* AlInAsP [Pmm2, #25], neutral indium monovacancy (VIn), 32-atom host supercell: PW91 (remark: doubtful: the moment doesn't fit the electron count, so bands are partly filled on this k-mesh) net spin magnetic moment per cell 0.596 Bohr magnetons, highest spin moment of any atom 0.084 Bohr magnetons
* tetrataenite (FeNi), (110) surface plane, 5.3 Å thick film: LDA density of states within about 0.2 eV of the Fermi energy 1.118 states/eV per atom, highest spin moment of any atom 2.892 Bohr magnetons
* ordered WGe0.5Si1.5 [P2/m, #10]: rev-vdW-DF2 density of states within about 0.4 eV of the Fermi energy 0.163 states/eV per atom
* Cd2ZnMg3S3Se3 [Cm, #8]: PBE formation energy per atom -0.98 eV per atom
* α-ZrSi [Pnma], neutral Si interstitial, 32-atom cell: r2SCAN density of states within about 0.4 eV of the Fermi energy 0.331 states/eV per atom
* SnHfN2Cl2, 2D slab: PBEsol ionization energy 7.01 eV
* YCI, N substituting for C in a sheet, 25% N: PBEsol density of states within about 0.4 eV of the Fermi energy 0.182 states/eV per atom
* CaHfO2F2 [R3m], (11-20) surface, 3.7 Å film: HSE06@PBE ionization energy 7.09 eV
* ordered HfS0.5Se1.5 [P-3m1, #164], 2D slab, 1 monolayer: r2SCAN+D3(BJ) ionization energy 6.03 eV
* NaBiS2 [R-3m], (11-20) surface, 6.0 Å film: PBEsol avg. NN distance rNN 2.758 angstrom, geometric slab thickness excluding atomic radii 3.860 angstrom, min. internuclear distance 2.693 angstrom
* MnSe [R-3m, #166], neutral manganese monovacancy (VMn), 28-atom supercell, Se-rich conditions: PBE defect formation energy -0.28 eV
* VWNb2O8 [Cmm2, #35]: r2SCAN (remark: not the ground state; doubtful: it includes the strain energy of another functional's geometry) formation energy per atom -2.62 eV per atom